[r2SCAN shifted to the HSE06 gap] Ti2Nd2O5S2 (I4/mmm, #139): refractive index at 589 nm (across c) = 2.50, refractive index at 589 nm (along c) = 2.53
[r2SCAN shifted to the HSE06 gap] MgZrS3O12 (R3c, #161): refractive index at 589 nm (across c) = 1.61, refractive index at 589 nm (along c) = 1.60
[r2SCAN+rVV10 shifted to the HSE06 gap] Y2PmK3Se6 (C2/m, #12): refractive index at 589 nm (perpendicular to the ab plane) = 2.30, refractive index at 589 nm (along b) = 2.47, refractive index at 589 nm (along a) = 2.47
[r2SCAN+U shifted to the HSE06 gap] NbMnO4 (P2/c, #13): refractive index at 589 nm (along b) = 2.45, refractive index at 589 nm (at 25° from a) = 2.71, refractive index at 589 nm (at 24° from c) = 2.97
[r2SCAN+rVV10 shifted to the HSE06 gap] InCrSe3 (P21/m): refractive index at 589 nm (at 27° from c) = 3.69, refractive index at 589 nm (along b) = 4.17, refractive index at 589 nm (at 28° from a) = 4.11
[r2SCAN+rVV10 shifted to the HSE06 gap] NpIClF (R3m, #160): refractive index at 589 nm (across c) = 2.03, refractive index at 589 nm (along c) = 2.00
[r2SCAN+rVV10 shifted to the HSE06 gap] Al2Ag2Te3S (C2, #5): refractive index at 589 nm (at 17° from a) = 2.85, refractive index at 589 nm (along b) = 2.90, refractive index at 589 nm (at 44° from c) = 2.94
[r2SCAN+rVV10 shifted to the HSE06 gap] Pa2Rb2S5 (Cmce, #64): refractive index at 589 nm (along a) = 2.46, refractive index at 589 nm (along b) = 2.13, refractive index at 589 nm (along c) = 2.13
[r2SCAN shifted to the HSE06 gap] CoSrIO6 (P312, #149): refractive index at 589 nm (across c) = 2.01, refractive index at 589 nm (along c) = 1.85
[r2SCAN shifted to the HSE06 gap with spin–orbit coupling] KUO3I (P21/m): refractive index at 589 nm (at 18° from a) = 1.95, refractive index at 589 nm (at 28° from c) = 2.60, refractive index at 589 nm (along b) = 2.67
[r2SCAN+rVV10 shifted to the HSE06 gap] SnCa2S4 (Cmmm, #65): refractive index at 589 nm (along a) = 2.39, refractive index at 589 nm (along b) = 2.41, refractive index at 589 nm (along c) = 2.51
[r2SCAN shifted to the HSE06 gap] CuMnPa2O8 (P1): refractive index at 589 nm (at 50° from c) = 2.46, refractive index at 589 nm (at 52° from b) = 2.51, refractive index at 589 nm (at 47° from a) = 2.58
[r2SCAN shifted to the HSE06 gap] NaAgS2O3·H2O (Pc, #7): refractive index at 589 nm (at 26° from c) = 1.81, refractive index at 589 nm (along b) = 1.84, refractive index at 589 nm (at 19° from a) = 1.86 [observed: NaAgS2O3(H2O) (phase not stated): refractive index 1.69 (at 589 nm, least principal value)]
[r2SCAN+rVV10 shifted to the HSE06 gap] CsFe4HC13O13 (Cc, #9): refractive index at 589 nm (along c) = 2.01, refractive index at 589 nm (along b) = 2.06, refractive index at 589 nm (along a) = 2.22
[r2SCAN shifted to the HSE06 gap] SrHfN2 (P4/nmm): refractive index at 589 nm (across c) = 2.51, refractive index at 589 nm (along c) = 2.60
[r2SCAN+rVV10 shifted to the HSE06 gap] Np2CdCs2Se6 (C2/m, #12): refractive index at 589 nm (perpendicular to the ab plane) = 2.27, refractive index at 589 nm (along b) = 2.58, refractive index at 589 nm (along a) = 2.67